{"formula": "reaction Al(C2H5)3* → Al(C2H5)2* + C2H5* on Al-terminated γ-TiAl(110) precovered with 8.8 Cl per nm²", "case": "slab cell with a surface area of 1.37 nm²", "xc": "rev-vdW-DF2", "remark": "the surface itself rearranges; counts from the reactant's rearranged layer; the top may be too high, as its layer is in a higher form than the reactant's; the search may have missed a lower arrangement of the layer; may include a further rebuilding of the surface; the layer is metastable", "stretched Al-C bond length in the TS geometry (bond breaking) [Å]": 3.42, "TS imaginary mode frequency with a frozen slab (absolute value) [cm^-1]": 43, "total net Bader charge of the adsorbed species in the TS geometry [e]": 0.16, "ΔZPE‡ (forward) [eV]": 0.04}
{"formula": "reaction Al(acac)(CH3)2* → Al(acac)(CH3)* + CH3* on Al/Ru-terminated RuAl(110)", "case": "acac: acetylacetonate", "xc": "rev-vdW-DF2", "stretched Al-C bond length in the TS geometry (bond breaking) [Å]": 2.45, "TS imaginary mode frequency with a frozen slab (absolute value) [cm^-1]": 90, "total net Bader charge of the adsorbed species in the TS geometry [e]": -0.95, "ΔZPE‡ (forward) [eV]": -0.02}
{"formula": "reaction Al(iPr-amd)(CH3)2* → Al(iPr-amd)(CH3)* + CH3* on Al-terminated NiAl(100)", "case": "iPr-amd: N,N'-diisopropylacetamidinate", "xc": "rev-vdW-DF2", "stretched Al-C bond length in the TS geometry (bond breaking) [Å]": 3.00, "TS imaginary mode frequency with a frozen slab (absolute value) [cm^-1]": 82, "total net Bader charge of the adsorbed species in the TS geometry [e]": -3.00, "ΔZPE‡ (forward) [eV]": -0.05}
{"formula": "AlH(CH₃)₂* → AlH(CH₃)* + CH₃* on the Al/Rh-terminated RhAl(110) surface with 15.8 preadsorbed Al atoms/nm²", "case": "slab cell with a surface area of 1.01 nm²", "xc": "rev-vdW-DF2", "remark": "the surface itself rearranges", "stretched Al-C bond length in the TS geometry (bond breaking) [Å]": 2.68, "TS imaginary mode frequency with a frozen slab (absolute value) [cm^-1]": 106, "total net Bader charge of the adsorbed species in the TS geometry [e]": -1.22, "ΔZPE‡ (forward) [eV]": -0.02}
{"formula": "Al(C₂H₅)(CH₃)* → Al(C₂H₅)* + CH₃* on D0₂₃ ZrAl₃(110) (Al-terminated)", "xc": "rev-vdW-DF2", "stretched Al-C bond length in the TS geometry (bond breaking) [Å]": 2.53, "TS imaginary mode frequency with a frozen slab (absolute value) [cm^-1]": 48, "total net Bader charge of the adsorbed species in the TS geometry [e]": -0.66, "ΔZPE‡ (forward) [eV]": 0.00}